Relaxed structures from a DFT study of these cases:
- an O vacancy with added F near the interface of amorphous La2O3 on amorphous SiO2
- an O vacancy near the interface of amorphous La2O3 on amorphous SiO2

They can include metastable forms and reference structures, such as a clean host or a free molecule. Learned potentials proposed many of the starting structures, and made any amorphous part.

A periodic cell (FLa36O123Si35, net moment 1 μB), relaxed in r2SCAN:
195
Lattice="11 0 0 0 11 0 0 0 26.0342" pbc="T T T"
O 4.569 5.739 0.012
Si 1.348 3.883 0.051
La 4.856 10.432 0.077
O 5.695 8.083 0.256
O 0.93 8.174 0.345
La 1.294 0.863 0.469
O 7.375 10.822 0.575
O 9.94 0.406 0.828
La 8.698 2.973 0.771
O 2.711 3.331 0.816
O 0.098 3.291 0.894
La 10.311 6.417 0.91
O 2.964 10.45 1.104
La 2.8 6.992 1.374
O 6.09 3.212 1.508
O 8.749 4.958 2.189
La 7.233 8.939 2.416
O 5.34 10.526 2.43
O 0.904 6.08 2.581
O 9.514 8.27 2.568
La 6.413 5.267 2.739
O 8.585 2.027 2.844
O 1.279 0.973 2.936
O 4.062 5.665 2.916
La 10.018 0.035 3.311
La 2.639 3.766 3.314
La 6.345 1.473 3.415
O 2.731 8.271 3.378
La 3.072 10.603 3.485
O 6.378 7.437 3.965
O 4.074 2.213 4.085
La 0.21 7.581 4.197
La 9.542 3.893 4.265
O 7.877 10.243 4.284
O 6.924 3.991 4.522
O 0.914 3.628 4.88
La 4.025 7.096 4.929
O 0.411 9.849 4.878
O 10.017 1.614 5.076
O 3.527 4.876 5.592
O 9.988 5.825 5.63
O 6.241 1.321 5.78
La 1.145 1.468 5.829
La 7.449 8.516 6.002
O 3.005 10.745 6.024
La 5.284 3.448 6.126
O 1.825 7.339 6.059
La 8.408 1.071 6.588
La 1.388 5.115 6.734
O 5.287 8.159 6.796
La 1.393 9.374 7.092
O 8.682 3.244 7.471
O 7.352 10.245 7.532
La 4.907 10.652 7.509
O 10.697 0.135 7.674
O 1.447 2.807 7.73
La 8.814 5.661 7.779
O 8.947 7.977 7.754
O 6.195 5.047 8.068
O 4.978 2.031 8.23
O 10.922 5.332 8.623
O 3.054 9.602 8.66
O 2.922 5.465 8.817
La 4.828 6.823 8.954
La 9.302 9.861 9.11
La 10.519 2.837 9.201
La 3.15 2.998 9.337
La 6.945 3.022 9.251
O 8.584 1.296 9.623
F 5.593 9.199 9.661
O 8.627 4.467 10.161
La 1.221 6.12 10.425
O 0.299 8.673 10.534
O 1.206 3.75 10.679
O 2.621 1.228 10.818
La 2.58 9.845 10.874
O 6.204 6.678 11.128
O 3.307 7.377 11.084
O 8.539 9.831 11.394
O 4.257 3.829 11.457
O 6.632 2.465 11.576
La 6.443 8.889 11.825
La 8.764 1.24 12.019
La 8.076 5.338 12.137
Si 5.444 3.187 12.39
O 4.731 10.476 12.387
La 2.017 2.624 12.517
O 10.639 6.273 12.637
La 4.289 6.131 12.747
La 10.283 8.79 12.674
O 1.96 5.119 13.145
O 1.5 9.694 13.126
O 0.166 1.525 13.19
O 6.015 4.465 13.203
O 4.635 2.066 13.307
O 8.898 3.366 13.258
O 8.177 7.646 13.384
Si 4.687 0.457 13.652
Si 0.581 5.65 13.81
O 5.692 7.722 13.935
O 9.513 10.765 13.961
O 3.262 0.275 14.435
Si 10.609 0.803 14.527
O 6.013 0.246 14.59
Si 7.143 7.751 14.643
Si 2.025 10.212 14.551
Si 9.495 3.497 14.743
O 10.792 4.51 14.681
O 0.969 6.875 14.874
O 0.821 0.014 15.324
O 9.95 2.062 15.378
O 3.535 6.346 15.405
O 2.581 8.909 15.367
O 7.375 9.149 15.442
O 8.312 4.118 15.692
O 7.445 6.587 15.727
Si 2.251 7.374 15.724
Si 6.671 10.521 15.888
O 5.662 4.76 16.189
Si 7.26 5.132 16.38
O 7.771 0.443 16.645
Si 4.243 5.41 16.591
O 5.452 10.23 16.913
O 3.121 4.294 16.952
O 2.082 7.322 17.338
O 0.971 2.873 17.727
O 4.474 6.406 17.85
Si 8.268 1.152 18.005
O 7.608 5.163 17.976
O 9.879 1.32 18.117
O 7.559 2.597 18.175
Si 2.381 3.523 18.171
Si 3.319 7.42 18.399
O 3.894 8.904 18.527
Si 5.176 9.865 18.453
O 3.408 2.365 18.626
Si 10.751 2.534 18.746
O 9.764 3.818 18.911
Si 8.142 3.936 18.888
O 6.499 9.135 19.087
O 4.832 0.218 19.274
O 7.832 0.329 19.315
O 1.964 4.524 19.386
Si 3.761 1.299 19.786
O 2.843 6.931 19.837
Si 7.585 9.916 20.015
O 0.367 2.159 20.208
O 2.425 0.522 20.264
O 9.025 9.206 20.256
O 7.615 4.045 20.411
Si 2.5 5.523 20.538
O 4.393 2.162 21.008
Si 1.096 0.994 21.077
O 3.844 4.822 21.094
O 0.306 8.191 21.221
O 0.038 10.79 21.167
Si 10.242 9.403 21.335
O 6.824 10.174 21.412
O 1.477 5.918 21.741
Si 4.389 3.527 21.872
Si 7.447 3.793 21.991
Si 1.32 7.469 22.264
O 2.843 8.082 22.25
O 5.871 3.85 22.385
O 1.626 1.528 22.512
O 7.998 2.329 22.463
O 8.16 4.972 22.814
O 9.543 9.415 22.782
Si 6.29 10.082 22.901
O 4.739 9.67 23.091
O 3.485 3.319 23.202
Si 3.853 8.355 23.464
O 6.363 0.533 23.613
O 7.155 9 23.732
Si 2.439 2.167 23.766
O 4.875 7.165 23.828
O 0.812 7.751 23.769
Si 7.556 1.632 23.874
O 8.994 7.113 24.003
Si 8.738 8.688 23.952
Si 8.316 5.655 24.271
O 8.795 0.829 24.564
O 1.336 2.959 24.674
O 3.35 1.301 24.783
O 3.026 8.669 24.84
O 0.931 10.325 24.753
O 7.003 2.715 24.901
O 6.871 5.946 24.984
Si 1.317 8.812 24.962
O 9.219 4.879 25.31
Si 5.522 6.806 25.302
O 9.144 9.284 25.398
La 4.859 3.455 25.687
O 1.369 5.458 25.901
Si 8.813 10.819 25.885

A periodic cell (FLa36O123Si35, charge +1), relaxed in HSE06:
195
Lattice="11 0 0 0 11 0 0 0 26.0342" pbc="T T T"
Si 1.342 3.877 0.081
La 4.92 10.432 0.06
O 5.667 8.102 0.273
O 0.958 8.178 0.314
La 1.331 0.853 0.454
O 7.408 10.789 0.599
O 9.967 0.411 0.84
La 8.716 2.994 0.782
O 2.713 3.348 0.847
O 0.101 3.243 0.904
La 10.323 6.471 0.911
O 3.034 10.463 1.088
La 2.797 7.041 1.378
O 6.051 3.302 1.571
O 8.793 4.971 2.215
La 7.26 9.015 2.526
O 5.393 10.597 2.46
O 0.905 6.157 2.594
O 9.529 8.319 2.601
La 6.476 5.33 2.801
O 1.288 0.881 2.943
O 8.567 2.035 2.866
O 4.121 5.759 2.932
La 10.063 0.041 3.285
La 2.752 3.883 3.296
La 6.313 1.592 3.404
O 2.735 8.306 3.398
La 3.152 10.59 3.431
O 6.409 7.492 4.044
O 4.021 2.254 4.14
La 9.64 3.919 4.207
La 0.206 7.597 4.232
O 7.951 10.241 4.421
O 6.928 4.036 4.558
O 1.009 3.703 4.816
O 10.14 1.672 5.027
La 4.029 7.156 4.954
O 0.338 9.851 4.954
La 1.295 1.539 5.643
O 3.589 4.959 5.616
O 10.016 5.78 5.658
O 6.262 1.381 5.765
O 3.045 10.723 5.967
O 1.807 7.379 6.127
La 7.429 8.49 6.115
La 5.311 3.481 6.174
La 8.441 0.977 6.389
La 1.447 5.117 6.737
O 5.285 8.136 6.862
La 1.383 9.476 7.065
La 4.889 10.659 7.509
O 1.562 2.737 7.636
O 8.739 3.047 7.602
O 7.389 10.312 7.602
O 10.604 0.199 7.811
La 8.855 5.585 7.814
O 8.841 7.893 7.881
O 6.219 4.937 8.07
O 5.029 1.997 8.283
O 10.949 5.174 8.604
O 2.999 9.829 8.655
O 2.943 5.322 8.852
La 4.853 6.689 8.979
La 10.618 2.627 9.056
La 9.276 9.846 9.178
La 7.042 2.946 9.262
La 3.167 2.863 9.351
F 5.501 9.097 9.667
O 8.894 1.351 10.068
O 8.475 4.594 10.13
La 1.231 5.916 10.436
O 0.221 8.867 10.543
O 1.14 3.605 10.674
O 2.511 1.168 10.87
La 2.527 9.79 10.864
O 6.096 6.619 11.132
O 3.214 7.289 11.06
O 8.441 9.806 11.441
O 4.134 3.769 11.485
O 6.514 2.392 11.555
La 6.385 8.821 11.813
La 8.004 5.341 12.133
La 8.529 1.166 12.247
Si 5.353 3.148 12.379
O 4.777 10.474 12.374
La 1.973 2.569 12.544
O 10.628 6.286 12.606
La 10.25 8.777 12.67
La 4.237 6.101 12.752
O 0.02 1.454 13.032
O 1.905 5.079 13.086
O 1.483 9.665 13.125
O 8.816 3.369 13.25
O 5.949 4.43 13.152
O 4.58 2.035 13.33
O 8.139 7.625 13.366
Si 4.702 0.426 13.654
Si 0.552 5.64 13.777
O 5.67 7.681 13.921
O 9.508 10.694 14.017
O 3.307 0.181 14.446
Si 10.603 0.786 14.461
Si 2.026 10.18 14.54
O 6.065 0.262 14.559
O 10.757 4.494 14.621
Si 7.118 7.735 14.638
Si 9.457 3.5 14.717
O 0.957 6.827 14.865
O 0.865 0.096 15.246
O 9.95 2.055 15.29
O 3.51 6.318 15.393
O 2.513 8.876 15.382
O 7.336 9.139 15.427
O 8.305 4.11 15.697
O 7.445 6.577 15.717
Si 2.223 7.335 15.732
Si 6.681 10.53 15.889
O 5.663 4.761 16.177
Si 7.257 5.13 16.39
O 7.783 0.454 16.635
Si 4.241 5.4 16.585
O 5.457 10.271 16.908
O 3.134 4.279 16.955
O 2.076 7.287 17.343
O 0.97 2.89 17.732
O 4.481 6.412 17.821
Si 8.274 1.161 18.003
O 7.606 5.159 17.981
O 9.882 1.342 18.099
O 7.563 2.601 18.196
Si 2.386 3.521 18.177
Si 3.33 7.418 18.383
Si 5.173 9.877 18.443
O 3.898 8.905 18.478
O 3.396 2.351 18.627
Si 10.753 2.546 18.751
O 9.767 3.827 18.916
Si 8.149 3.941 18.905
O 6.495 9.146 19.073
O 4.814 0.211 19.281
O 7.842 0.322 19.298
O 1.986 4.531 19.386
Si 3.753 1.299 19.796
O 2.881 6.934 19.828
Si 7.594 9.911 19.998
O 0.364 2.163 20.209
O 9.04 9.212 20.234
O 2.421 0.534 20.292
O 7.645 4.064 20.433
Si 2.521 5.533 20.532
O 4.393 2.173 21.003
Si 1.092 1.01 21.095
O 3.853 4.829 21.102
O 0.336 8.219 21.193
O 0.031 10.809 21.187
Si 10.252 9.41 21.316
O 6.846 10.165 21.401
O 1.494 5.945 21.724
Si 4.397 3.533 21.87
Si 7.457 3.822 22.012
Si 1.346 7.496 22.234
O 2.87 8.104 22.23
O 5.879 3.853 22.381
O 1.622 1.556 22.528
O 8.017 2.376 22.519
O 9.547 9.387 22.757
O 8.139 5.007 22.85
Si 6.315 10.097 22.888
O 4.763 9.697 23.083
O 3.502 3.329 23.207
Si 3.875 8.381 23.441
O 6.39 0.546 23.604
O 0.837 7.779 23.739
O 7.172 9.03 23.743
Si 2.451 2.19 23.773
O 4.903 7.202 23.819
Si 7.556 1.657 23.906
Si 8.751 8.703 23.951
O 8.984 7.129 24.06
Si 8.293 5.679 24.309
O 8.798 0.872 24.609
O 1.356 2.981 24.694
O 3.358 1.333 24.799
O 3.046 8.691 24.813
O 0.96 10.34 24.762
Si 1.344 8.826 24.934
O 6.973 2.698 24.962
O 6.847 5.959 25.027
Si 5.5 6.836 25.307
O 9.189 4.906 25.358
O 9.188 9.316 25.377
La 4.85 3.509 25.71
Si 8.837 10.827 25.897
O 1.335 5.454 25.968
O 4.509 5.78 26.013

A periodic cell (FLa36O123Si35, net moment 1 μB), relaxed in HSE06:
195
Lattice="11 0 0 0 11 0 0 0 26.0342" pbc="T T T"
Si 1.343 3.869 0.083
La 4.874 10.427 0.092
O 5.672 8.096 0.268
O 0.961 8.159 0.339
La 1.305 0.857 0.472
O 7.384 10.795 0.593
O 9.95 0.39 0.842
La 8.696 2.992 0.795
O 0.091 3.235 0.883
O 2.703 3.326 0.858
La 10.314 6.446 0.954
O 2.992 10.471 1.105
La 2.793 6.983 1.411
O 6.096 3.253 1.548
O 8.774 4.945 2.235
La 7.229 8.958 2.463
O 5.359 10.551 2.451
O 0.892 6.128 2.628
O 9.493 8.247 2.588
O 8.579 2.015 2.847
La 6.452 5.269 2.818
O 1.276 0.91 2.938
O 4.089 5.671 2.937
La 10.043 0.023 3.297
La 2.701 3.788 3.346
La 6.351 1.492 3.428
O 2.784 8.275 3.388
La 3.087 10.575 3.469
O 6.39 7.45 3.998
O 4.12 2.259 4.117
La 9.578 3.87 4.275
La 0.15 7.548 4.27
O 7.896 10.244 4.329
O 6.954 3.992 4.571
O 0.97 3.602 4.881
O 0.378 9.812 4.887
O 10.054 1.606 5.046
La 4.013 7.101 4.956
O 3.558 4.887 5.617
O 10.042 5.729 5.669
O 6.264 1.321 5.789
La 1.165 1.464 5.811
La 7.4 8.546 6.038
O 2.99 10.745 5.979
La 5.297 3.427 6.147
O 1.804 7.329 6.096
La 8.443 0.987 6.514
La 1.414 5.082 6.744
O 5.253 8.139 6.82
La 1.339 9.397 7.079
O 8.716 3.118 7.535
O 9.049 7.999 7.544
La 4.852 10.643 7.507
O 7.341 10.275 7.634
O 10.607 0.101 7.675
O 1.455 2.756 7.73
La 8.853 5.696 7.853
O 6.225 4.968 8.095
O 4.965 2.012 8.248
O 10.935 5.248 8.619
O 2.967 9.799 8.634
O 2.917 5.338 8.848
La 4.817 6.69 8.983
La 9.287 9.761 9.146
La 10.523 2.828 9.185
La 7.002 2.964 9.216
La 3.128 2.895 9.37
F 5.433 9.086 9.66
O 8.849 1.36 9.963
O 8.595 4.427 10.108
La 1.21 6.003 10.462
O 0.288 8.949 10.468
O 1.137 3.676 10.73
O 2.534 1.2 10.896
La 2.546 9.81 10.856
O 6.018 6.564 11.123
O 3.176 7.301 11.059
O 8.444 9.93 11.434
O 6.508 2.422 11.512
O 4.129 3.787 11.495
La 6.464 8.788 11.742
La 8.053 5.405 12.024
La 8.529 1.203 12.175
O 4.873 10.484 12.344
Si 5.369 3.175 12.368
La 1.999 2.596 12.575
O 10.695 6.306 12.646
La 10.217 8.774 12.585
La 4.257 6.112 12.749
O 0.021 1.477 12.98
O 5.972 4.448 13.144
O 1.478 9.625 13.105
O 8.841 3.434 13.21
O 1.954 5.078 13.168
O 4.614 2.044 13.318
O 8.159 7.645 13.38
Si 4.736 0.43 13.619
Si 0.591 5.65 13.827
O 5.685 7.712 13.897
O 9.507 10.707 13.971
O 3.312 0.172 14.365
Si 10.596 0.801 14.403
Si 2.023 10.183 14.499
O 6.06 0.286 14.583
Si 7.122 7.754 14.631
Si 9.46 3.525 14.685
O 10.773 4.504 14.651
O 0.978 6.824 14.932
O 0.875 0.131 15.187
O 9.937 2.064 15.241
O 3.546 6.368 15.43
O 2.509 8.912 15.396
O 7.335 9.147 15.443
O 8.307 4.117 15.685
O 7.431 6.594 15.719
Si 2.245 7.37 15.76
Si 6.678 10.538 15.89
O 5.669 4.768 16.197
Si 7.267 5.14 16.377
Si 4.258 5.425 16.604
O 7.781 0.45 16.654
O 5.451 10.274 16.911
O 3.14 4.308 16.965
O 2.104 7.327 17.373
O 0.99 2.894 17.735
O 4.498 6.415 17.862
Si 8.288 1.169 18.005
O 7.63 5.168 17.971
O 9.897 1.351 18.087
O 7.579 2.61 18.194
Si 2.399 3.54 18.181
Si 3.352 7.429 18.416
Si 5.192 9.891 18.45
O 3.926 8.912 18.53
O 3.417 2.376 18.633
Si 10.767 2.55 18.746
O 9.786 3.834 18.912
Si 8.167 3.952 18.895
O 6.526 9.169 19.066
O 4.838 0.232 19.28
O 7.874 0.347 19.319
O 1.986 4.54 19.395
Si 3.772 1.315 19.794
O 2.886 6.939 19.854
Si 7.611 9.932 20.006
O 0.371 2.162 20.207
O 9.051 9.223 20.249
O 2.438 0.547 20.282
O 7.666 4.069 20.426
Si 2.519 5.536 20.547
O 4.409 2.179 21.009
Si 1.109 1.014 21.091
O 3.847 4.827 21.117
O 0.327 8.212 21.218
O 0.059 10.805 21.185
Si 10.261 9.418 21.333
O 6.843 10.176 21.399
O 1.489 5.941 21.739
Si 4.411 3.536 21.879
Si 7.474 3.819 22.004
O 2.858 8.104 22.244
Si 1.339 7.49 22.259
O 5.895 3.871 22.364
O 1.639 1.558 22.523
O 8.017 2.363 22.503
O 8.169 4.992 22.846
O 9.553 9.42 22.772
Si 6.308 10.097 22.887
O 4.758 9.689 23.073
O 3.528 3.316 23.219
Si 3.868 8.382 23.454
O 6.383 0.545 23.598
O 7.169 9.02 23.723
Si 2.463 2.185 23.78
O 4.885 7.194 23.827
O 0.837 7.766 23.764
Si 7.552 1.655 23.898
Si 8.748 8.705 23.946
O 8.995 7.132 24.012
Si 8.31 5.686 24.299
O 8.787 0.863 24.605
O 1.369 2.987 24.685
O 3.356 1.317 24.805
O 3.044 8.701 24.825
O 0.941 10.325 24.779
O 6.971 2.711 24.935
O 6.862 5.981 24.998
Si 1.34 8.816 24.964
Si 5.506 6.828 25.306
O 9.194 4.923 25.363
O 9.157 9.305 25.384
La 4.851 3.479 25.744
Si 8.816 10.823 25.899
O 1.345 5.445 25.981
O 4.54 5.758 26.025

A periodic cell (FLa36O123Si35, charge -1), relaxed in HSE06:
195
Lattice="11 0 0 0 11 0 0 0 26.0342" pbc="T T T"
O 1.347 5.46 0.007
Si 1.349 3.882 0.099
La 4.899 10.438 0.103
O 5.652 8.097 0.274
O 0.978 8.19 0.343
La 1.306 0.867 0.475
O 7.389 10.771 0.584
O 9.953 0.392 0.83
La 8.71 3.017 0.817
O 0.098 3.227 0.879
O 2.703 3.319 0.866
La 10.325 6.492 1.004
O 3.019 10.522 1.095
O 6.111 3.277 1.541
La 2.822 7.031 1.453
O 8.797 4.936 2.276
O 5.387 10.6 2.442
La 7.183 8.972 2.546
O 9.438 8.239 2.566
O 0.891 6.257 2.695
O 8.569 1.999 2.837
La 6.456 5.295 2.827
O 1.234 0.879 2.905
O 4.09 5.651 2.933
O 3.075 8.351 3.331
La 10.046 10.995 3.287
La 6.336 1.548 3.424
La 2.676 3.792 3.377
La 3.12 10.642 3.483
O 4.057 2.193 4.073
O 6.417 7.419 4.057
La 9.513 3.812 4.349
La 10.934 7.499 4.379
O 7.911 10.165 4.426
O 6.893 3.961 4.537
O 0.923 3.595 4.897
O 0.338 9.768 4.87
O 10.026 1.556 5.033
La 4.012 7.104 4.975
O 3.542 4.841 5.589
O 9.92 5.711 5.676
O 6.289 1.344 5.758
La 1.139 1.419 5.856
O 1.763 7.292 6.023
O 2.944 10.725 5.971
La 7.454 8.484 6.133
La 5.281 3.404 6.176
La 8.435 0.913 6.514
La 1.444 5.055 6.747
O 5.235 8.119 6.852
La 1.171 9.316 7.08
O 9.462 8.161 7.338
O 8.733 3.091 7.493
La 4.755 10.552 7.511
O 10.661 0.259 7.655
O 1.513 2.759 7.716
O 7.331 10.2 7.664
La 8.917 5.763 7.923
O 6.147 4.867 8.077
O 4.959 1.933 8.236
O 10.947 5.22 8.601
O 2.844 9.728 8.581
O 2.921 5.316 8.831
La 4.857 6.653 8.993
La 10.539 2.744 9.113
La 7.024 2.923 9.174
La 9.303 9.741 9.187
La 3.167 2.88 9.366
F 5.2 9.121 9.737
O 8.851 1.331 9.947
O 8.599 4.389 10.073
La 1.21 5.938 10.481
O 0.271 9.031 10.462
O 1.143 3.618 10.706
La 2.568 9.766 10.824
O 2.58 1.165 10.881
O 3.103 7.263 11.095
O 5.932 6.513 11.153
O 6.514 2.45 11.491
O 4.117 3.78 11.506
O 8.447 9.961 11.465
La 6.497 8.753 11.678
La 8.036 5.412 11.954
La 8.529 1.212 12.166
O 4.936 10.48 12.34
Si 5.373 3.18 12.366
La 2.015 2.551 12.55
O 10.712 6.297 12.649
La 10.216 8.766 12.566
La 4.242 6.104 12.764
O 0.009 1.479 12.965
O 1.491 9.623 13.091
O 8.843 3.454 13.205
O 5.963 4.443 13.163
O 1.938 5.023 13.194
O 4.635 2.033 13.311
O 8.163 7.635 13.371
Si 4.766 0.421 13.607
Si 0.587 5.635 13.837
O 5.686 7.717 13.89
O 9.512 10.705 13.986
O 3.338 0.158 14.347
Si 10.598 0.806 14.392
Si 2.035 10.188 14.478
O 6.074 0.298 14.599
Si 7.123 7.751 14.613
Si 9.45 3.532 14.681
O 10.746 4.529 14.69
O 0.989 6.819 14.932
O 0.898 0.154 15.164
O 9.94 2.07 15.233
O 3.552 6.384 15.442
O 2.503 8.924 15.399
O 7.341 9.137 15.447
O 8.29 4.097 15.695
O 7.43 6.591 15.712
Si 2.245 7.381 15.758
Si 6.693 10.532 15.888
O 5.665 4.771 16.212
Si 7.266 5.141 16.372
Si 4.258 5.438 16.611
O 7.794 0.443 16.66
O 5.467 10.275 16.919
O 3.138 4.323 16.973
O 2.103 7.343 17.374
O 0.994 2.902 17.736
O 4.497 6.424 17.873
Si 8.294 1.173 18.003
O 7.63 5.173 17.971
O 9.904 1.358 18.087
O 7.583 2.612 18.201
Si 2.401 3.549 18.183
Si 3.349 7.443 18.416
O 3.931 8.923 18.537
Si 5.201 9.898 18.454
O 3.42 2.383 18.63
Si 10.77 2.559 18.744
O 9.789 3.842 18.908
Si 8.169 3.958 18.895
O 6.53 9.175 19.08
O 4.843 0.241 19.283
O 7.884 0.353 19.32
O 1.987 4.544 19.403
Si 3.78 1.328 19.795
O 2.872 6.954 19.851
Si 7.622 9.941 20.01
O 0.372 2.171 20.205
O 9.063 9.23 20.241
O 2.447 0.564 20.29
O 7.68 4.077 20.431
Si 2.523 5.548 20.547
O 4.421 2.2 21
Si 1.113 1.03 21.095
O 3.865 4.85 21.099
O 0.33 8.216 21.222
O 0.072 10.812 21.179
Si 10.269 9.428 21.331
O 6.865 10.192 21.405
O 1.497 5.946 21.743
Si 4.42 3.558 21.871
Si 7.484 3.822 22.01
O 2.861 8.112 22.239
Si 1.344 7.496 22.265
O 5.903 3.887 22.358
O 1.632 1.587 22.523
O 8.017 2.362 22.502
O 9.551 9.44 22.762
O 8.183 4.982 22.862
Si 6.311 10.115 22.887
O 4.761 9.699 23.042
O 3.522 3.349 23.198
Si 3.873 8.398 23.447
O 6.371 0.565 23.595
O 7.171 9.046 23.731
Si 2.462 2.221 23.777
O 4.891 7.212 23.818
O 0.845 7.771 23.769
Si 7.552 1.66 23.905
Si 8.751 8.717 23.938
O 8.989 7.144 23.962
Si 8.316 5.704 24.305
O 8.781 0.85 24.594
O 1.377 3.037 24.677
O 3.362 1.353 24.787
O 3.053 8.724 24.814
O 0.949 10.338 24.757
O 6.981 2.722 24.938
O 6.865 6.005 24.992
Si 1.349 8.833 24.963
Si 5.499 6.836 25.304
O 9.2 4.968 25.385
O 9.18 9.301 25.373
La 4.846 3.484 25.764
Si 8.82 10.815 25.897
O 4.529 5.761 26.005

A periodic cell (FLa36O124Si35, charge -3), relaxed in r2SCAN:
196
Lattice="11 0 0 0 11 0 0 0 26.0342" pbc="T T T"
Si 1.35 3.888 0.035
La 4.875 10.419 0.131
O 5.682 8.067 0.219
O 0.938 8.197 0.332
La 1.304 0.86 0.478
O 7.374 10.814 0.502
O 9.943 0.402 0.778
La 8.702 2.985 0.785
O 0.098 3.269 0.844
O 2.707 3.324 0.796
La 10.311 6.441 0.943
O 2.963 10.428 1.082
La 2.814 7.002 1.419
O 6.136 3.262 1.46
O 8.801 4.946 2.177
O 5.362 10.535 2.408
O 9.488 8.21 2.526
La 7.235 9.006 2.516
O 0.902 6.115 2.584
La 6.464 5.344 2.729
O 1.217 0.909 2.832
O 8.603 1.999 2.797
O 4.096 5.632 2.876
La 10.038 0.038 3.302
La 6.316 1.557 3.447
La 2.712 3.724 3.352
O 2.856 8.262 3.35
La 3.055 10.618 3.525
O 3.989 1.976 3.821
O 6.365 7.477 3.932
La 9.562 3.843 4.31
La 0.115 7.517 4.264
O 6.927 3.959 4.362
O 7.893 10.237 4.391
O 0.381 9.813 4.809
O 0.986 3.559 4.872
La 4.053 7.102 4.968
O 10.028 1.6 5.057
O 3.674 4.798 5.604
O 10.109 5.716 5.606
O 6.327 1.525 5.741
La 1.171 1.406 5.949
O 1.828 7.286 5.981
O 2.893 10.729 6.004
La 7.431 8.445 6.142
La 5.6 3.672 6.31
La 8.408 0.949 6.536
F 6.907 5.987 6.499
La 1.458 5.07 6.715
O 5.179 8.249 6.774
La 1.073 9.25 7.085
O 9.555 8.195 7.342
O 8.48 3.194 7.433
O 10.666 0.324 7.676
O 7.378 10.193 7.691
La 4.715 10.466 7.695
O 1.566 2.815 7.756
La 8.917 5.771 7.883
O 4.994 1.783 8.338
O 5.547 4.535 8.601
O 10.944 5.176 8.551
O 2.677 9.582 8.593
O 2.765 5.534 8.821
La 4.738 6.799 9.089
La 10.601 2.804 9.166
La 9.324 9.756 9.22
La 6.979 2.805 9.3
La 3.35 3.114 9.304
O 5.062 9.157 9.821
O 8.915 1.343 10.006
O 8.591 4.405 10.052
La 1.111 6.101 10.432
O 0.25 8.875 10.517
O 1.138 3.715 10.711
O 2.633 1.24 10.793
La 2.729 9.8 10.832
O 5.924 6.547 11.212
O 3.078 7.261 11.161
O 8.506 9.976 11.504
O 6.532 2.429 11.646
O 4.15 3.809 11.595
La 6.41 8.846 11.579
La 8.021 5.451 11.934
La 8.57 1.201 12.238
O 4.859 10.557 12.409
La 2.042 2.569 12.475
Si 5.393 3.214 12.479
La 10.241 8.762 12.608
O 10.72 6.278 12.68
La 4.231 6.13 12.801
O 0.031 1.48 13.017
O 1.566 9.707 13.13
O 8.892 3.484 13.217
O 5.995 4.48 13.264
O 1.955 4.995 13.316
O 4.622 2.095 13.438
O 8.178 7.594 13.388
Si 4.768 0.478 13.691
Si 0.59 5.634 13.879
O 5.655 7.781 13.919
O 9.534 10.716 14.086
O 3.396 0.19 14.523
Si 10.626 0.827 14.453
Si 2.073 10.239 14.541
O 6.143 0.334 14.602
Si 7.111 7.756 14.588
Si 9.457 3.558 14.705
O 10.721 4.588 14.791
O 0.977 6.868 14.947
O 0.924 0.19 15.242
O 9.951 2.101 15.283
O 7.386 9.127 15.447
O 3.549 6.421 15.469
O 2.498 8.958 15.476
O 8.255 4.08 15.703
O 7.369 6.595 15.718
Si 2.233 7.409 15.779
Si 6.722 10.512 15.871
O 5.63 4.74 16.226
Si 7.23 5.137 16.35
Si 4.239 5.441 16.609
O 7.807 0.393 16.703
O 5.454 10.249 16.864
O 3.095 4.34 16.959
O 2.086 7.331 17.404
O 0.978 2.89 17.734
O 4.489 6.4 17.898
Si 8.289 1.158 18.022
O 7.604 5.175 17.957
O 9.9 1.334 18.113
O 7.57 2.599 18.169
Si 2.38 3.556 18.17
Si 3.344 7.43 18.428
Si 5.2 9.889 18.402
O 3.935 8.912 18.542
O 3.418 2.403 18.617
Si 10.757 2.553 18.746
O 9.768 3.833 18.905
Si 8.143 3.953 18.861
O 6.546 9.183 19.015
O 4.848 0.244 19.226
O 7.873 0.378 19.371
O 1.958 4.547 19.395
Si 3.778 1.317 19.757
O 2.874 6.949 19.872
Si 7.608 9.931 19.992
O 2.438 0.542 20.226
O 0.369 2.17 20.208
O 9.05 9.211 20.209
O 7.62 4.063 20.386
Si 2.517 5.534 20.547
O 4.419 2.162 20.983
Si 1.114 0.999 21.061
O 3.862 4.817 21.072
O 0.069 10.779 21.128
O 0.302 8.178 21.206
Si 10.253 9.403 21.308
O 6.819 10.116 21.377
O 1.491 5.921 21.749
Si 4.408 3.523 21.856
Si 7.466 3.797 21.968
O 2.829 8.112 22.23
Si 1.319 7.476 22.266
O 8.026 2.336 22.423
O 5.89 3.853 22.353
O 1.648 1.526 22.49
O 9.524 9.437 22.733
O 8.178 4.976 22.782
Si 6.282 10.098 22.873
O 4.728 9.694 23.032
O 3.492 3.319 23.167
Si 3.851 8.383 23.439
O 6.361 0.571 23.522
O 7.149 9.038 23.722
Si 7.568 1.639 23.839
Si 2.453 2.172 23.759
O 4.885 7.195 23.767
O 0.804 7.754 23.761
O 8.969 7.13 23.905
Si 8.732 8.704 23.917
Si 8.315 5.674 24.241
O 8.796 0.803 24.497
O 1.35 2.982 24.634
O 0.94 10.33 24.695
O 3.37 1.307 24.756
O 3.03 8.677 24.809
O 7.016 2.723 24.855
O 6.858 5.959 24.922
Si 1.324 8.826 24.954
O 9.219 4.92 25.285
Si 5.503 6.808 25.256
O 9.171 9.282 25.351
La 4.862 3.452 25.721
Si 8.819 10.815 25.844
O 1.363 5.461 25.89
O 4.529 5.737 25.951
